Computed values

Within DFT (LDA), the (100) surface plane of Y5SiSe4 in #87 (18.1 Å thin film) is found to have a work function of 2.7 eV. The Pb_Ti defect (site 2 of 2) in D024 TiPd3 in #194 (1 in every 12 substituted) was studied in DFT-r2SCAN, where its lattice constant a equals 5.530 Å, its lattice constant c equals 9.021 Å, its mean distance from the doped site to its 12 nearest neighbours equals 2.842 Å and its change in volume per atom equals 1.182 %. Within DFT-PBEsol, the (10-10) surface of FeCo3 in P-3m1 (8.5 Å film) (remark: doubtful) is found to have a mean distance to the nearest neighbour of 2.394 Å, a distance between the film's outermost nuclei of 7.144 Å and a shortest distance between two atoms of 2.331 Å. Within r²SCAN+D3(BJ), the Ag_Zn defect in zinc selenide (ZnSe) (1 in every 16 substituted) is found to have a substitution energy of 2.2 eV. The Br_O defect (site 5 of 5) in beta-V2O5 in #11 (1 in every 20 substituted) was studied in DFT (LDA) (remark: doubtful), where its net spin moment of the cell equals 0.183 μB and its largest spin moment on one atom equals 0.144 μB. The neutral v_Nb defect (next to 4 S and 2 Se) in NbMoS2Se2 in #44 (24-atom supercell) was studied in r²SCAN+rVV10, where its mean outward shift of the defect site's first shell of neighbours equals 0.050 Å and its largest shift of a host atom equals 0.102 Å. V2Al3 in P4132 was studied in WC (remark: doubtful: it includes the strain energy of another functional's geometry), where its formation energy equals -0.1 eV per atom. W substituting for Ta in TaNi6Zn in P4/mmm (1 in 4) was studied in MS-PBEl (remark: doubtful: it includes the strain energy of another functional's geometry), where its substitution energy equals 1.0 eV. Within DFT-r2SCAN, a substitutional vanadium impurity at the tin site in IrSn intermetallic in #164 (1 in every 18 substituted) is found to have a substitution energy of 0.6 eV. Within DFT-r2SCAN, the neutral Si_i defect in β-Si3N4 (nitrogen-rich, 28 atoms/cell) (remark: doubtful) is found to have a formation energy of 10.1 eV. A neutral In-on-Sb antisite (site 1 of 2) in In4AsSb3 in P-1 (32-atom cell) was studied in DFT-PBEsol, where its mean outward shift of the defect site's first shell of neighbours equals 0.160 Å and its largest shift of a host atom equals 0.219 Å. Within DFT-r2SCAN, the As_Ge defect (site 3 of 10) in tin germanide (Sn2Ge5) in #8 (1 in every 30 substituted) is found to have a lattice constant a of 7.301 Å, a lattice constant b of 4.207 Å, a lattice constant c of 24.25 Å, a mean distance from the doped site to its 4 nearest neighbours of 2.623 Å and a change in volume per atom of 0.589 %. The neutral Ir_Zn defect in Ir2ZnGa intermetallic in #225 (relative to the pure elements, supercell of 32 atoms) was studied in DFT-r2SCAN (remark: doubtful), where its formation energy equals 2.0 eV. Within vdW-DF3-opt1, a nanosheet of zirconium sulfide (ZrS2) in #166 (1L nanosheet) is found to have an electron affinity of 5.5 eV. Within SevenNet-l3i5 (machine-learned potential), the (110) surface of NbMnRuIr in F-43m (8.7 Å film) is found to have a surface energy of 2.0 J/m². The (001) surface plane of scheelite-type BaWO4 in #88 (6.3 Å thin film) was studied in DFT-r2SCAN, where its ionization energy equals 7.1 eV.